Calculated properties

According to HSE06 hybrid DFT, ScCe2Na3Se6 (space group C2/m) has a theoretical VBM–CBM gap of 2.70 eV.

At the r2SCAN meta-GGA level, La2Co15Al2 (space group R-3m) shows an occupation n_3p per Al atom of 2.5 and a DOS-weighted average of E − E_F over occupied Al 3p states of -4.36 eV.

According to r2SCAN+rVV10, SnAgTeSe4 (space group Imma) has a σ_abs/V for a small spherical nanoparticle in water at λ = 400–700 nm of 8.5 μm²/μm³ and a σ_abs/V for a small spherical nanoparticle in water at λ = 700–1350 nm of 3.5 μm²/μm³.

At the r2SCAN meta-GGA level, Zn2PtNiZr2Mg2 (space group P-4m2) shows a Zr 4d partial density of states at the Fermi level per eV per Zr atom of 1.09, a Ni 3d partial density of states at the Fermi level per eV per Ni atom of 0.42, a Pt 5d partial density of states at the Fermi level per eV per Pt atom of 0.23 and a Zn 3d partial density of states at the Fermi level per eV per Zn atom of 0.019.

According to r2SCAN meta-GGA, InAu3Ag4 (space group Immm) has a ρλ along the worst axis of 15.6 ×10⁻¹⁶ Ω m².

According to r2SCAN meta-GGA, B2 PdMg has a reflectance dip wavelength of 410 nm and a dip reflectivity R_dip of 43 %.

According to r2SCAN meta-GGA, GaPd2Mg (space group Cmcm) has an occupation n_4d per Pd atom of 9.5, a DOS-weighted average of E − E_F over occupied Pd 4d states of -3.51 eV, an occupation n_4s per Ga atom of 1.2, a DOS-weighted average of E − E_F over occupied Ga 4s states of -7.25 eV, an occupation n_4p per Ga atom of 2.5 and a DOS-weighted average of E − E_F over occupied Ga 4p states of -3.64 eV.

According to r2SCAN+rVV10, ZnAg3Ba2Sb4 (space group P-4m2) has an electric field gradient V_zz at Ba of 2.68 ×10²¹ V/m², a η of the EFG at Ba of 0.57, an unsigned quadrupole coupling constant (QCC) of Ba of 15.3 MHz, a highest NQR transition frequency for Ba of 8.05 MHz, an electric field gradient V_zz at Zn of -0.75 ×10²¹ V/m² and a η of the EFG at Zn of 0.00.

At the r2SCAN meta-GGA level, Al4In3MgSr2 (space group P-4m2) shows a N(E_F) of 0.21 per eV per atom.

At the r2SCAN meta-GGA level, IrCoHf2 (space group P4/mmm) shows a magnetic moment on the hafnium atom of -0.03 μB, a magnetic moment on the cobalt atom of 1.67 μB and a magnetic moment on the iridium atom of 0.17 μB.

At the r2SCAN+SOC level, TiHg3O2F6 (space group R-3m) shows a r2SCAN+SOC band gap of 1.26 eV.

According to r2SCAN meta-GGA, MgAg2Zn2 (space group P4/mbm) has an occupation n_4d per Ag atom of 9.9, a DOS-weighted average of E − E_F over occupied Ag 4d states of -5.53 eV, an occupation n_3d per Zn atom of 10 and a DOS-weighted average of E − E_F over occupied Zn 3d states of -7.94 eV.

At the r2SCAN meta-GGA level, BiAu2Mg3 (space group P4/mmm) shows a N(E_F) of 0.30 per eV per atom.

According to r2SCAN meta-GGA, In3Ni5Ge2 (space group Cmcm) has an unscreened Drude plasma energy of 4.50 eV, a minimum unscreened plasma energy over polarizations of 3.19 eV, a lowest plasmon energy of 14.46 eV, a Q_LSP (−ε′/ε″) at 633 nm of 0.01, a solar absorptivity of the opaque material of 44 % and a visible light transmittance of a 10 nm film of 32 %.

At the r2SCAN+rVV10 level, La4BaS6 (space group Cmcm) shows an average partial charge on barium by Bader partitioning of 1.49 e, an average partial charge on lanthanum by Bader partitioning of 1.75 e and an average partial charge on sulfur by Bader partitioning of -1.41 e.

According to r2SCAN+rVV10, Pt2CoTe6 (space group P-31m) has a d_NN(Co–Te) of 2.56 angstrom and a d_NN(Pt–Te) of 2.69 angstrom.